| Formula | Symmetry | Case | Method | Remark | Result | lab value |
|---|---|---|---|---|---|---|
| (110) Ga4Co5Fe surface | P4/mmm | 6.0 Å slab | HSE06 | doubtful: it includes the strain energy of another functional's geometry | surface formation energy 1.20 J/m2 | - |
| Ca2PdIn | P4/mmm | Pb substituting for In, 1 in 8 | mBEEF | doubtful: it includes the strain energy of another functional's geometry | substitution energy -0.16 eV | - |
| Pb2Rh3S2 | R-3m | - | SCAN | - | electronic density of states near the Fermi level (within about 0.4 eV) 0.482 states/eV per atom | - |
| SnGe3Te4 | R3m | neutral Ge vacancy, 32-atom simulation cell | r²SCAN | - | avg. 1NN radial relaxation around the defect (+ outward, − inward) 0.067 Å; maximum host-atom displacement Δr_max 0.203 Å | - |
| Zn3Rh4Mg | R-3m | - | PBEsol | - | compression modulus 179 GPa | - |
| Ag2GeTe3 | Cmc2_1 | - | r²SCAN | - | theoretical bandgap 0.27 eV | Ag2GeTe3 (phase not stated): band gap = 0.25 eV (electrical) |
| (001) TaCa3N3 surface | Cmcm | 10.2 Å slab | HSE06 | - | mean nearest-neighbour distance 2.150 Å; film thickness (nucleus to nucleus) 7.724 Å; minimum distance between any two atoms 1.927 Å | - |
| Co2RhAg2Al5 | Amm2 | - | PBEsol | - | theoretical bandgap 0.00 eV | - |
| Ge6STe5 | Pm | neutral Te vacancy (site 4 of 5), 24-atom simulation cell | PBEsol | - | theoretical largest spacing between adjacent energy levels near the Fermi level 0.256 eV; theoretical gap between the highest occupied and lowest unoccupied levels 0.256 eV | - |
| Cu3Co3Pt2 | C222 | - | r²SCAN | - | atomic volume 12.5 Å³ per atom | - |
| ZnNiFe2N | P4/mmm | - | PBEsol | - | ΔE_f -0.21 eV/atom | - |
| (001) pyrite-type GeN2 surface | Pa-3 | 9.4 Å slab | N12 | - | E_vac − E_VBM 4.80 eV | - |